DFT results

Calculations on a full inhibitor layer of ethanol (bound by EtOH + OH* → C2H5O* + H2O) on wurtzite CoO(0001) with 5.7 bridging OH per nm² (a model of native cobalt oxide) (in-plane cell area 1.40 nm², areal density of 5.7 molecules/nm²) with r2SCAN+rVV10 yield a mean O–Co bond distance between adsorbate and surface of 2.09 Å, a mean Bader charge summed over the atoms of a molecule's largest adsorbed fragment of -0.69 e and a shift in the slab cell's dipole moment on inhibitor coverage, relative to the uninhibited surface (positive end towards vacuum counted as positive) of 0.54 e Å.